DFT results

PBE predicts that MgCdSSe [Cm, #8] has a mean distance from the Mg site to its 4 nearest neighbours of 2.550 Å.
rev-vdW-DF2 gives Mg₃GeO₄ [C2/m, #12] a mean distance from the Mg site to its 4 nearest neighbours of 2.042 Å.